ωB97X-D3(BJ) run on gas-phase abstraction from Ti(CH3)Cl3 by atomic oxygen to form Ti(CH2)Cl3 and OH finished: Hirshfeld partial charge on the Ti atom of the first product = 0.43 e, newly formed O–H bond distance in product 2 = 0.98 angstrom, Mayer bond order (MBO) of the newly formed O–H bond in the second product = 0.99, Hirshfeld charge on O in the second product = -0.17 e
RPBE//rev-vdW-DF2 run on step Si3H8* → SiH3SiHSiH3* + H* on O-precovered CsCl-type RuSi(110) (Ru/Si termination, 12.3 O nm⁻²), periodic surface cell of 0.97 square nanometres (remark: the layer has a lower arrangement that the search missed; the barrier may be too high, as the path starts above the reactants' lowest state; the surface itself rearranges; counts from the reactant's rearranged layer; the top may be too high, as its layer is in a higher form than the reactant's; the search may have missed a lower arrangement of the layer; may include a further rebuilding of the surface; a lower path, on which other bonds change too, may exist; any barrier to entering the layer is left out) finished: Ea,app (from the gas-phase reactant) = 1.39 eV
DFT-HSE06 run on Ge, Sb(Ge)–As(Ge) complex, most stable configuration of each charge state finished: Ω_rel at q = 0 = 13.2 Å3, formation energy sensitivity to equibiaxial tensile strain in the (001) plane for the defect with charge 0, ∂E_form/∂ε = -78 meV/%, strain derivative of the defect formation energy for uniaxial stress along [110] (tensile strain positive), charge state 0, minimum over defect orientations = -59 meV/%, maximum ∂E_form/∂ε over orientations, uniaxial tension along [110] with lateral relaxation, charge state 0 = -17 meV/%
r2SCAN+rVV10 run on HfOF2 in amorphous form, reaction HfI* + F* + HI(g) → HfI2* + HF(g) at a top Hf atom (originally bonded to 6 F), in-plane supercell area: 1.39 nm2 (remark: not checked against measurements; a state may be metastable; one site of one small amorphous model) finished: ΔE of ligand uptake = 0.41 eV
DFT-r2SCAN run on ScN in Fm-3m, tensile axis ∥ [111], all other σij = 0 (remark: past the first instability in r2SCAN) finished: length of the most stretched Sc–N bond at 10% tensile strain = 2.310 angstrom, length of the most stretched Sc–N bond at 12.5% tensile strain = 2.329 angstrom, length of the most stretched Sc–N bond at 15% tensile strain = 2.348 angstrom, length of the most stretched Sc–N bond at 17.5% tensile strain = 2.369 angstrom, length of the most stretched Sc–N bond at 20% tensile strain = 2.390 angstrom, length of the most stretched Sc–N bond at 22.5% tensile strain = 2.412 angstrom
DFT-PBEsol run on pristine Mo(110), band of the Mo-C stretch of C bonded to three Mo, O and W (the lower in wavenumber of 2 such; one mode per cell) at the reacting site after the step W(CO)6 → W(CO)5* + CO*, slab model with a cell area of 1.1 nm² (remark: the product may have lower forms) finished: mean bond distance of the stretching bonds = 2.256 angstrom
DFT-r2SCAN run on amorphous oxide of Ga and Zn in the atomic ratio 1:5, O atom (bonded to 3 Zn; 2.77 Å from the defect) at interstitial H (charge +1; as a hydroxyl; nearest metals Ga at 2.5 Å, Zn at 2.6 Å, Zn at 2.9 Å, Zn at 2.9 Å and Zn at 3.0 Å) (remark: such values missed their lab check; a learned potential made the glass) finished: ¹⁷O QCC (C_Q) = 4.66 MHz, EFG asymmetry parameter η = 0.55
r2SCAN-D4//rev-vdW-DF2 run on the sublimation 1/2 Ir2(cod)2Cl2(s) → IrC8ClH12(g), molecular crystal, space group Pbca, 8 formula units per primitive cell (remark: the same calculation in rev-vdW-DF2 missed its lab check on differences between like compounds) finished: electronic sublimation energy (no vibrational corrections) = 192.6 kJ/mol, estimated sublimation enthalpy ΔH_sub at 298 K (static ΔE_sub − 2RT) = 187.6 kJ/mol
PBEsol at r2SCAN's lattice run on monoclinic ZrO2 in P21/c, N on O's site next to Sr on Zr's site, charge +3, at a 3-fold site of O, C1 symmetry, local vibrational mode: the 2nd highest of 2, an asymmetric O-N-O stretch (remark: its lab check passed, but had no case like this) finished: ω_harm = 1188 cm-1
rev-vdW-DF2 run on RhH(CO)4(a) → RhH(CO)3(a) + CO(a) on hydrogen-precovered rhodium (111) at 9.9 H nm⁻², periodic surface cell of 1.01 square nanometres (remark: this method missed its lab check on clean surfaces' barriers) finished: Ea,app (from the gas-phase reactant) = -3.42 eV
optB88-vdW on rev-vdW-DF2 geometries run on bare GaN(10-10), ordered monolayer of the amine C18H39N (R-NH2 → RNH2*, R = octadecyl), 3.04 molecules per nm², 1 per cell (remark: this kind of calculation missed its lab check; such changes were mostly too negative; protons moved, so the layer isn't quite the equation's product) finished: work function shift relative to the uncoated surface, from the vacuum potential step in the absence of band bending = -0.78 eV
HSE06 on r2SCAN geometries run on Y-doped cubic SrTiO3 (Pm-3m) with 12.5% of the Sr sites substituted (2.1×10²¹ cm⁻³), neutral dopants arranged periodically, fixed undoped r2SCAN cell, without spin-orbit interaction (remark: this method missed its lab check; forms that distort the whole host were lower) finished: theoretical Eg(charged) − Eg(neutral) for the undoped host with as many extra electrons in jellium = 0.125 eV, optical mass of the pristine host at the same free-electron density with compensating jellium = 0.715 m0, unscreened ħω_p (undoped host, same electron count, jellium background) = 2.01 eV
HSE06 on r2SCAN geometries run on amorphous In-Ga-Zn-O (In:Ga:Zn = 5:1:6), Zn atom (bonded to 4 O; 2.90 Å from the defect) (the higher in coupling of 2 such) at interstitial H (charge -1; as H on metal; nearest metals Zn at 1.7 Å, Zn at 1.8 Å, Zn at 2.9 Å, Zn at 2.9 Å and In at 3.1 Å) (remark: such values missed their lab check; a learned potential made the glass; usually not the lowest form at this charge) finished: C_Q(⁶⁷Zn) = 21.3 MHz
r2SCAN ΔSCF on r2SCAN+rVV10 geometries run on Si0.5Ge0.5(100) with Si–OH and Ge–H on every dimer, alternating sides along the dimer row, S atom (in F4S, which has no bond to the surface; bonded to 4 F) of reacted SF6 (split into F4S (with no bond to the surface) and 2 × F (on Si)), 0.82 nm⁻² coverage (remark: not checked against measurements; one random arrangement of the alloy; other products may be lower) finished: initial-state component of the S 2p3/2 binding energy shift with respect to S coordinated by 6 F atoms in gaseous SF6 = -3.50 eV
PBEsol ΔSCF on r2SCAN+rVV10 geometries run on chlorinated α-Al2O3(0001) slab with a terminal Cl density of 5.1 nm⁻² and a bridging OH density of 5.1 nm⁻², Zn atom (in C2H5Zn; bonded to C, and to 2 O of the surface) of the adsorbed product of the step O-H* + ZnEt2 → O-ZnEt* + C2H6, 0.73 nm⁻² coverage (remark: its lab check passed, but had no case like this; its calibration, in a metal, may not carry over; the product may have lower forms) finished: Zn 2p3/2 BE (vs. E_vac of the adsorbate-free surface, one-point calibration to experiment) = 1028.66 eV
rev-vdW-DF2 run on CH3 adsorbed on Si-terminated C54-TiSi2(111) precovered with 3.7 N(CH3)2 per nm², 1.36 nm² cell finished: net Bader charge of the adsorbate = -0.65 e, ΔWF on adsorption = 0.01 eV, highest harmonic vibrational frequency of the adsorbate = 3059 cm-1